Simulation summary

| compound | space group | functional | result |
|---|---|---|---|
| rubidium cadmium zinc fluoride Rb2CdZnF6 | #225 | BEEF-vdW | effective mass of electrons 0.45 m0 |
| intermetallic HfZr2Cu | #123 | DFT (LDA) | DOS near E_F (about ±0.2 eV) 0.765 states/eV per atom; average Fermi velocity 3.031 10⁵ m/s; polycrystalline shear modulus in the Voigt-Reuss-Hill approximation 49.83 GPa; aggregate Young's modulus Y (VRH) 131.9 GPa; c11 195.2 GPa; c12 71.94 GPa |